First-principles data

We ran DFT (PBEsol) on a (001) slab of TiN (10.5 Å thick) and found that its surface energy σ is 1.5 J m⁻². When the (11-20) surface of SnGeSeTe (space group R3m) (8.4 Å film) is calculated with DFT (PBEsol), the VBM depth below vacuum is 4.7 eV. We ran SCAN on Ga substituting for C in Na2PdC2 (space group P-3m1) (under -2% of biaxial strain in the (0001) plane (on the ordered crystal's own axes), 1 in 12) and found that its total magnetization of the cell is 1 μB and its maximum atom-resolved spin moment is 0.264 μB. We ran SevenNet-0 (machine-learned potential) on a neutral tin-on-silicon antisite (SnSi) (site 3 of 5) in trigonal SnSi5C4Ge2 (space group P3m1, no. 156) (36 atoms per supercell, pure elements as reference) and found that its formation energy E_f is 1.1 eV.